Calculated properties

## gaseous (CH3)2CHNCHNH
ωB97M-V//ωB97X-D3(BJ) results
remark: not checked against measurements
adiabatic ionization energy (the cation is rearranged): 5.78 eV

## OH-terminated amorphous SiO2 (4.1 OH nm⁻²), reaction O-H* + Ru(acac)2(CO)2 → O-Ru(acac)(CO)2* + Hacac (Ru(acac)2(CO)2 = bis(acetylacetonato)dicarbonylruthenium) at a full inhibitor layer of bis(dimethylamino)dimethylsilane (bound by SiMe2(NMe2)2 + H* → SiC4H12N* + C2H7N; 2.1 per nm²), less one molecule per cell,, 1.45 nm² slab cell, gas phase at 10 Pa
transition-state theory on HSE06-D3(BJ)//r²SCAN+rVV10 results
remark: not checked against measurements; one patch of a glass that a learned potential made; the reference layer relaxed to a lower form; the slab has a lower form; with estimated vibrations
Arrhenius activation energy of the reaction from the adsorbed state (250 °C): 1.72 eV
log10 of the rate constant of the reaction from the adsorbed state in s⁻¹ (250 °C): -4.9
log10 of the reverse rate constant in s⁻¹ (250 °C): 8.8
Arrhenius activation energy of desorption of the gaseous product (250 °C): 0.69 eV
log10 of the rate constant of desorption of the gaseous product in s⁻¹ (250 °C): 12.2
log10 of the reaction probability per collision (250 °C): -13.3

## a 5-layer stack of BN in Ab Bc Cb Ac Cb stacking, sites lettered from the bottom, anions in capitals
HSE06 on r²SCAN+rVV10 geometries results
remark: not checked against measurements
computed band gap: 5.47 eV

## the reaction NH2NH* → NH2* + NH* on W(110)
rev-vdW-DF2 results
N-N distance in the transition state (breaking bond): 1.87 Å
magnitude of the transition state's imaginary frequency (rigid slab): 526 cm-1
net Bader charge on the adsorbate in the transition state: -0.79 e
zero-point correction to the forward barrier: -0.12 eV

## Pca2₁ HfO2 with 12.5% Al on cation sites, compensated by vacancies on 3.12% of O sites, (111) thin film under 0% biaxial strain, one quasirandom Hf28Al4O62 supercell
r²SCAN+rVV10 results
remark: a more distorted form of the stress-free polar phase is lower
effective coordination number of Al: 5.0
mean bond length of Al: 1.886 Å
effective coordination number of Hf: 6.4
mean bond length of Hf: 2.112 Å
effective coordination number of O: 3.1
mean bond length of O: 2.077 Å

## rutile TiO2, single-domain (001) film, 50% of the misfit to RhO2 accommodated elastically, P42/mnm structure, referred to ideal rutile axes a ≤ b, 0 K, constant-strain conditions
DFT (PBEsol) results
remark: the same calculation in r2SCAN+rVV10 missed its lab check; undoped rutile TiO2 comes out much too soft
permittivity between fields of ±1 MV/cm (normal to the film): 341
polarization induced by 1 MV/cm (normal to the film): 30.08 μC/cm²
energy density stored at 1 MV/cm (normal to the film): 11.91 J/cm³

## hydrogenated amorphous silicon carbonitride (a-SiCN:H, 39 at.% H, Si36N22C28H54 cell), reaction Si-C + NH3 → Si-NH2 + H-C of one molecule with one Si-C bond, mean of representative bonds, n = 3
r²SCAN on r²SCAN+rVV10 geometries results
remark: barely checked against measurements; the glass is a bond-switching model; probably about 0.2 eV too low, to judge by coupled cluster on molecules
transition-state energy (relative to the free gas and the empty glass): 3.18 eV
activation barrier (from the molecule's lowest state beside the bond): 3.16 eV

## gas-phase silylation TiCpCl3 + Si2H6 → Ti(SiH3)CpCl2 + SiH3Cl
ωB97X-D3(BJ) results
activation entropy at 298 K and 1 bar (from separated reactants, singlet path): -199.4 J/(mol K)
zero-point contribution to the activation enthalpy (from separated reactants, singlet path): 7.5 kJ/mol